{"formula": "amorphous SiO2 surface at a coverage of 4.1 OH per nm²", "case": "Si atom (in C4H12NSi; bonded to 2 H and N, and to O of the surface) of the adsorbed product of the step O-H* + SiH2(NHtBu)2 → O-SiH2(NHtBu)* + tBuNH2, coverage 0.69 per nm²", "xc": "HSE06 ΔSCF on r²SCAN+rVV10 geometries", "remark": "not checked against measurements; one small patch, and a learned potential made the glass; the surface is metastable, as it has a lower form; the product may have lower forms", "core-level Si 2p3/2 binding-energy shift (relative to Si bonded to 2 H and 2 N in gaseous SiH2(NHtBu)2) [eV]": 1.19}